Calculated properties

r²SCAN+rVV10 gives amorphous La0.57Ta0.37Ba0.06O1.84 (remark: a learned potential made the glass) a harmonic heat capacity (100 K) of 0.152 J/(g K), a harmonic heat capacity (150 K) of 0.212 J/(g K), a harmonic heat capacity (200 K) of 0.255 J/(g K), a harmonic heat capacity (250 K) of 0.286 J/(g K), a harmonic heat capacity (300 K) of 0.308 J/(g K) and a harmonic heat capacity (400 K) of 0.336 J/(g K).

r²SCAN+rVV10 predicts that amorphous Ta0.68Si0.13Ti0.13Ga0.06O2.31 (remark: a learned potential made the glass) has a harmonic heat capacity (100 K) of 0.143 J/(g K), a harmonic heat capacity (150 K) of 0.212 J/(g K), a harmonic heat capacity (200 K) of 0.266 J/(g K), a harmonic heat capacity (250 K) of 0.308 J/(g K), a harmonic heat capacity (300 K) of 0.340 J/(g K) and a harmonic heat capacity (400 K) of 0.384 J/(g K).